Computed values

gas-phase EI fragmentation pathway MoOCl2 + e⁻ → MoOCl + Cl⁺ + 2e⁻ by r2SCAN-D4//ωB97X-D3(BJ) (remark: not checked against measurements) => thermochemical threshold at 0 K 17.48 eV
gas-phase dissociative ionization e⁻ + Ge(OH)(dmamp) → Ge(OH) + dmamp⁺ (rearranged) + 2 e⁻, dmamp: 1-dimethylamino-2-methyl-2-propoxo by r2SCAN-D4//ωB97X-D3(BJ) (remark: not checked against measurements) => thermochemical threshold at 0 K 9.20 eV
dissociative electron capture by gaseous AsF2Cl to give AsFCl + F⁻ by r2SCAN-D4//ωB97X-D3(BJ) (remark: not checked against measurements) => thermochemical threshold at 0 K 1.44 eV
the gas-phase dissociative electron attachment e⁻ + TeMeBr → TeBr⁻ + CH3 by r2SCAN-D4//ωB97X-D3(BJ) (remark: not checked against measurements) => thermochemical threshold at 0 K -0.26 eV
dissociative electron capture by gaseous LaCl2(SH) to give LaCl(SH) + Cl⁻ by CCSD(T)//ωB97X-D3(BJ) (remark: not checked against measurements) => thermochemical threshold at 0 K 1.78 eV
gas-phase dissociative electron attachment e⁻ + Ge(OH)(OtBu) → Ge(OH)⁻ + OtBu by B2GP-PLYP-D3(BJ)//ωB97X-D3(BJ) (remark: not checked against measurements) => thermochemical threshold at 0 K 3.59 eV
reaction Co(CO)(NO)(g) + e⁻ → Co(NO)⁺(g) + CO(g) + 2e⁻ by CCSD(T)//ωB97X-D3(BJ) (remark: not checked against measurements; some of this molecule's thresholds have a large triples correction) => thermochemical threshold at 0 K 9.09 eV
gas-phase dissociative ionization e⁻ + MoMe2 → MoMe⁺ + CH3 + 2 e⁻ by ωB97M-V//ωB97X-D3(BJ) (remark: not checked against measurements) => thermochemical threshold at 0 K 9.51 eV
the gas-phase dissociative ionization e⁻ + AlH(NEtMe2) → Al(NEtMe2)⁺ + H + 2 e⁻ by PBE0-D3(BJ)//ωB97X-D3(BJ) (remark: not checked against measurements) => thermochemical threshold at 0 K 7.60 eV
gas-phase dissociative electron attachment e⁻ + SnMe3(NH2) → SnMe2(NH2) + CH3⁻ by r2SCAN-D4//ωB97X-D3(BJ) (remark: not checked against measurements) => thermochemical threshold at 0 K 2.67 eV
dissociative electron capture by gaseous CH2F to give CH2 + F⁻ by CCSD(T)//ωB97X-D3(BJ) (remark: not checked against measurements) => thermochemical threshold at 0 K 1.74 eV
gas-phase EI fragmentation pathway CHI + e⁻ → CI + H⁺ + 2e⁻ by B2GP-PLYP-D3(BJ)//ωB97X-D3(BJ) (remark: this method's mean absolute error is over its lab check's limit; a ground state's spin is unsure) => thermochemical threshold at 0 K 16.96 eV